According to r2SCAN meta-GGA, Y$_2$AgAl$_3$ [#8] has a (ρλ)_max (worst transport axis) of 25.7 ×10⁻¹⁶ Ω m² and a current spin polarisation P of 23 %.